First-principles data

1. HgCd₂SiO₅ [P4/nmm, tetragonal]: HSE06 hybrid DFT computed band gap 2.00 eV
2. fergusonite YNbO₄ [C2/c, monoclinic]: HSE06 hybrid DFT computed band gap 5.24 eV; vs experiment: band gap 4.1 eV
3. Li₃Ga₃N₄ [R3m, rhombohedral]: HSE06 hybrid DFT computed band gap 2.92 eV
4. Li₂Ni₂B [Pbam, orthorhombic]: r2SCAN meta-GGA computed band gap 0.00 eV